Computed values

Ta4MoFe (No. 123); DFT (r2SCAN); formation energy per atom: -0.10 eV/atom
Sc2Zr3Zn3 (No. 71); DFT (r2SCAN); formation energy per atom: -0.23 eV/atom
CuAgIn2 (No. 44); DFT (r2SCAN); formation energy per atom: 0.02 eV/atom
Cs2KTlCl6 (Fm-3m); r2SCAN+rVV10; formation energy per atom: -1.84 eV/atom
LaMnZn11 (C2/m); DFT (r2SCAN); formation energy per atom: -0.21 eV/atom
Ac4O4(PO4)Cl (No. 31); DFT (r2SCAN); formation energy per atom: -3.47 eV/atom
FeCo7Ni4 (No. 2); DFT (r2SCAN); formation energy per atom: -0.01 eV/atom
MgZrZn2 (P4/mmm); DFT (r2SCAN); formation energy per atom: -0.22 eV/atom